{"compound": "Ca2EuWO6 (calcium europium tungsten oxide)", "space_group": "No. 146", "method": "r²SCAN", "bulk modulus [GPa]": 123}
{"compound": "MgVO(PO4)", "space_group": "No. 15", "method": "r²SCAN", "mean atomic volume [Å^3/atom]": 11}
{"compound": "Na2GaAlS4 (sodium gallium aluminum sulfide)", "space_group": "No. 7", "method": "PBE", "enthalpy of formation [eV per atom]": -1.1}
{"compound": "FeCr3S6 (iron chromium sulfide)", "space_group": "No. 148", "method": "r²SCAN", "density [g/cc]": 3.84, "decomposition energy (negative if stable) [meV atom⁻¹]": 23, "cohesive energy [eV per atom]": 4.19}
{"compound": "Np2Ir2Si (neptunium iridium silicide)", "space_group": "No. 139", "method": "r²SCAN", "enthalpy of formation [eV per atom]": -0.3}
{"compound": "RbAlGe2O6", "space_group": "No. 12", "method": "r²SCAN", "mean atomic volume [Å^3/atom]": 14}
{"compound": "MnCoNiAl", "space_group": "F-43m", "system": "double counting: fixed, kelvin: 600", "method": "PBEsol+DMFT at 600 K with a fixed double counting", "DMFT magnetic-ion character of the band-edge states (lesser of the two edge values, 0 if there is no gap or a broad band defines it) [%]": 0.0}
{"compound": "KAg2SbS4", "space_group": "No. 121", "method": "HSE06", "theoretical E_g^dir [eV]": 2.08}
{"compound": "NaAuO (sodium gold oxide)", "space_group": "No. 139", "method": "r²SCAN", "density [g/cc]": 7.75, "decomposition energy (negative if stable) [meV atom⁻¹]": 3, "cohesive energy [eV per atom]": 3.38}
{"compound": "CaBeSi (calcium beryllium silicide)", "space_group": "No. 194", "method": "r²SCAN", "density [g/cc]": 2.25, "cohesive energy [eV per atom]": 3.91, "density of states at the Fermi energy [per eV per atom]": 0.21}
{"compound": "K3Fe2O3(PO4)", "space_group": "No. 1", "method": "PBE", "magnetization M [μ_B/atom]": 0.0}
{"compound": "TlPr2CuO6 (thallium praseodymium copper oxide)", "space_group": "No. 14", "method": "r²SCAN", "remark": "4f moments left out", "highest magnetic moment on any atom [μB]": 0.96, "magnetisation μ_0M [T]": 0.00, "E(lowest non-FM order) − E(FM) [meV per magnetic atom]": -38}
{"compound": "CsTaS3 (cesium tantalum sulfide)", "space_group": "No. 36", "method": "r²SCAN+rVV10", "density [g/cc]": 4.93, "decomposition energy (negative if stable) [meV atom⁻¹]": -41, "cohesive energy [eV per atom]": 5.01}
{"compound": "Lu6Cu2Sn intermetallic", "space_group": "No. 71", "method": "r²SCAN", "mean atomic volume [Å^3/atom]": 24}
{"compound": "Nb2FeCoB2 (niobium iron cobalt boride)", "space_group": "No. 26", "system": "nonmagnetic calculation", "method": "r²SCAN", "mean atomic volume [Å^3/atom]": 11}
{"compound": "ZrTiS4 (zirconium titanium sulfide)", "space_group": "No. 10", "method": "a calculation of effective masses (r²SCAN on HSE06+D3's structure, without spin-orbit coupling)", "energy separation between the VBM and the opposite-spin valence band edge [eV]": 0.00}
{"compound": "Li2(BF4)F", "space_group": "P4222", "method": "PBE", "density [g/cc]": 1.44, "decomposition energy (negative if stable) [meV atom⁻¹]": 16, "cohesive energy [eV per atom]": 4.86}
{"compound": "AgAlP2Se6", "space_group": "No. 5", "method": "r²SCAN+D4", "mean atomic volume [Å^3/atom]": 24}
{"compound": "BaPtSi", "space_group": "P213", "method": "r²SCAN+rVV10", "magnetization M [μ_B/atom]": 0.0}
{"compound": "MgTi2TaN5", "space_group": "Cm", "method": "r²SCAN", "enthalpy of formation [eV per atom]": -1.5}
{"compound": "LaMgSn intermetallic", "space_group": "No. 62", "system": "nonmagnetic calculation", "method": "r²SCAN", "density [g/cc]": 5.49, "cohesive energy [eV per atom]": 3.66, "density of states at the Fermi energy [per eV per atom]": 0.692}
{"compound": "K2Fe3As4", "space_group": "Ibam", "method": "r²SCAN", "density [g/cc]": 4.30, "cohesive energy [eV per atom]": 3.32}
{"compound": "Zr3Ta5V16 intermetallic", "space_group": "No. 215", "system": "nonmagnetic calculation", "method": "r²SCAN", "enthalpy of formation [eV per atom]": 0.0}
{"compound": "Rb2In4O7", "space_group": "P-31m", "method": "r²SCAN", "modulus of elasticity in shear [GPa]": 42, "elastic modulus (E) [GPa]": 111}